First-principles data

According to HSE12s, IrCoTi2Zr2Si4 (C222) has a magnetic moment of 0.23 μB per atom. According to WC, Cu2Sb-type manganese aluminum germanide (-2% uniaxial strain along [001]) has a magnetic moment of 0.64 μB per atom. In the lab, unstrained MnAlGe (Cu2Sb type, P4/nmm) shows a saturation moment per atom of 0.567 μB (spontaneous moment). According to WC, MoHf3CN3 (Pm-3m) has a magnetic moment of 0.10 μB per atom. At the r2SCAN level, Al2Co2Ta (Fmmm) shows a magnetic moment of 0.64 μB per atom. At the rev-vdW-DF2 level, NiCo2Ru2 (P2/m) (-3% biaxial strain in the (001) plane) shows a magnetic moment of 0.70 μB per atom. At the HSE06 level, MoCoPt2 (Cmcm) shows a magnetic moment of 0.82 μB per atom. According to HSE06, MnNbTe4 (P2/m) has a magnetic moment of 0.71 μB per atom. At the MN15-L level, VO3 (P6_322) shows a magnetic moment of 0.25 μB per atom. According to WC, FeSc3O (Pm-3m) (-1.5% biaxial strain in the (111) plane) has a magnetic moment of 0.25 μB per atom. At the r2SCAN+rVV10 level, Bi2Fe (Pnnm) shows a magnetic moment of 0.72 μB per atom. According to HISS, Sc3CoIn2 (P4/mmm) has a magnetic moment of 0.11 μB per atom. According to r2SCAN, PtCo (P4/nmm) (on the lattice of RuPt) has a magnetic moment of 1.15 μB per atom. As measured, unstrained PtCo (tetragonal, P4/mmm) has a saturation moment per atom of 1.18 μB. At the WC level, Cr4MnCaSe8 (F-43m) (+1% uniaxial strain along [111]) shows a magnetic moment of 1.21 μB per atom. According to r2SCAN+rVV10, α-VSr2O4 (I4/mmm) (+3% biaxial strain in the (001) plane, other dimensions held) has a magnetic moment of 0.14 μB per atom. At the rev-vdW-DF2 level, InNi3 (P6_3/mmc) (-1.6% uniaxial strain along [1-100]) shows a magnetic moment of 0.13 μB per atom. According to HSE06+D3(BJ), 1T-vanadium disulfide (+2.25% shear strain between [11-20] and [0001]) has a magnetic moment of 0.33 μB per atom. According to PBEsol, Mn3Cd3S2Se4 (P-3m1) (remark: not the ground state) has a magnetic moment of 1.14 μB per atom. According to r2SCAN+rVV10, CoB (cobalt monoboride) (P6_3/mmc) (on the lattice of IrB) has a magnetic moment of 0.00 μB per atom. At the r2SCAN level, RuMnYSi2 (I-4m2) shows a magnetic moment of 0.56 μB per atom. According to HSE06, Mo3SnSe8 (R-3) has a magnetic moment of 0.40 μB per atom. According to WC, PbMnAg2Se4 (I-42m) (remark: doubtful: it relaxed to a cell whose proportions differ from the given one's by over 8%) has a magnetic moment of 0.39 μB per atom. According to LDA, Na2MnSnS4 (I-4) (+3% biaxial strain in the (001) plane, other dimensions held) has a magnetic moment of 0.00 μB per atom. At the LDA level, half-Heusler CoMnTe (-3% uniaxial strain along [111]) shows a magnetic moment of 1.33 μB per atom. At the HSE06 level, RuSrBa2O6 (I4/m) (-1.5% biaxial strain in the (001) plane) (remark: not the ground state) shows a magnetic moment of 0.20 μB per atom. According to rVV10, Mo2SSe2Te (P3m1) (on the lattice of Sn2SSe2Te) has a magnetic moment of 0.67 μB per atom. According to r2SCAN, B2 FeCo has a magnetic moment of 2.41 μB per atom. Measurements on it find a saturation moment per atom of 2.35 μB (CsCl type (B2), atomically ordered). At the HISS level, CrCaOTe (Pmn2_1) (remark: doubtful: it relaxed to a cell whose proportions differ from the given one's by over 8%) shows a magnetic moment of 0.00 μB per atom. At the PBEsol+SOC level, Ta2Ti2CrVC6 (C2) shows a magnetic moment of 0.09 μB per atom. According to PBEsol, gamma′-Ni3Al (Pm-3m) (+0.8% biaxial strain in the (001) plane) has a magnetic moment of 0.18 μB per atom. Measurements on unstrained Ni3Al (L12, Pm-3m) find a saturation moment per atom of 0.0575 μB. At the r2SCAN level, NiCo3 (P-6m2) shows a magnetic moment of 1.51 μB per atom. At the PBEsol level, PdVSi (P6_3/mmc) shows a magnetic moment of 0.13 μB per atom. At the PBEsol level, CoLiBr4 (I-4) shows a magnetic moment of 0.00 μB per atom.